When Hf2PbGeO8 (Cmmm) is calculated with DFT-r2SCAN, the E_f is -2.53 eV atom⁻¹. We ran DFT-PBEsol on AgZnGaAl2 (I4mm) and found that its E_f is 0.12 eV atom⁻¹. When LaSi2NbO8 (I-4m2) is calculated with DFT-PBEsol, the E_f is -2.90 eV atom⁻¹. When Li2Nb2Se3O (P3m1) is calculated with DFT-PBEsol, the E_f is -1.31 eV atom⁻¹. We ran DFT-r2SCAN on LiHfRhGe (F-43m) and found that its E_f is -0.79 eV atom⁻¹. We ran r2SCAN+SOC on W2Ru2CN (Imm2) (remark: doubtful: it includes the strain energy of another functional's geometry) and found that its E_f is 0.17 eV atom⁻¹. When TaNbRu3Co3 (P4mm) is calculated with TM, the E_f is -0.15 eV atom⁻¹. We ran SCAN+rVV10 on Hf4ZnAlC2 (P-6m2) (remark: doubtful: it includes the strain energy of another functional's geometry) and found that its E_f is -0.70 eV atom⁻¹. We ran LAK on NaCu3O2 (P-3m1) (remark: doubtful: it includes the strain energy of another functional's geometry) and found that its E_f is -0.77 eV atom⁻¹. We ran DFT-HSE06 on YAgSSe (R-3m) and found that its E_f is -1.46 eV atom⁻¹. We ran DFT-PBEsol on MoIr (P4/mmm) and found that its E_f is -0.31 eV atom⁻¹. When Hf3Rh6Zn2Ga (Immm) is calculated with vdW-DF-C09 (remark: doubtful: it includes the strain energy of another functional's geometry), the E_f is -0.88 eV atom⁻¹. We ran DFT-PBEsol on Hf2Zr2CN3 (Pmm2) and found that its E_f is -1.71 eV atom⁻¹. We ran DFT-HSE06 on ordered Sn0.25Si0.625Ge0.125 (Pm) and found that its E_f is 0.11 eV atom⁻¹. When HfW3Se7Te (P3m1) is calculated with MS1 (remark: doubtful: it includes the strain energy of another functional's geometry), the E_f is -0.55 eV atom⁻¹. We ran DFT (LDA) on ScAs3Se6 (R3m) (remark: doubtful: it includes the strain energy of another functional's geometry) and found that its E_f is -0.51 eV atom⁻¹. When AuCu4 (I4/mmm) is calculated with MS-B86bl, the E_f is 0.00 eV atom⁻¹. When Ga3AlBi3As (Pm) is calculated with TM (remark: doubtful: it includes the strain energy of another functional's geometry), the E_f is 0.07 eV atom⁻¹. We ran rVV10 on ZrPt2S3Se3 (Cm) and found that its E_f is -0.71 eV atom⁻¹. When ordered AlP0.5As0.5 (R3m) is calculated with DFT (LDA), the E_f is -0.55 eV atom⁻¹. When Hf5Pd3 (P4/mmm) is calculated with vdW-DF-cx, the E_f is -0.54 eV atom⁻¹. We ran LAK on CsLiMgS2 (I-4m2) and found that its E_f is -1.64 eV atom⁻¹. We ran WC on Cd6S4SeTe (P3m1) (remark: doubtful: it includes the strain energy of another functional's geometry) and found that its E_f is -0.57 eV atom⁻¹. We ran DFT-r2SCAN on Mg3PbSe4 (I-42m) and found that its E_f is -1.18 eV atom⁻¹.